{"compound": "Ru2CuAl3", "space_group": "#123", "method": "DFT-LDA", "atomic volume [A^3/atom]": 12.8}
{"compound": "tetragonal bismuth oxybromide (001) surface", "space_group": "#129", "lab value": "BiOBr (P4/nmm): ionisation energy = 5.94 eV (as-prepared powder, UPS)", "method": "r2SCAN+rVV10", "E_vac − E_VBM (semilocal DFT) [eV]": 7.44, "semilocal electron affinity χ = E_vac − EC [eV]": 4.90}
{"compound": "ThZnPN", "space_group": "#129", "method": "r2SCAN+rVV10", "atomic volume [A^3/atom]": 17.8}
{"compound": "BMe(OCH2CF3)(NMe2), 375 °C", "method": "B3LYP-D3(BJ)", "transition-state energy on oxide [eV]": 0.42, "reaction energy on the oxide surface [eV]": -0.23}